Calculated properties

Q: What does LDA give for W₁₀CuAg (Immm) (remark: doubtful: it includes the strain energy of another functional's geometry)?
A: The energy of mixing from W5Ag and W5Cu in the Cmmm structure is 0.122 meV/atom.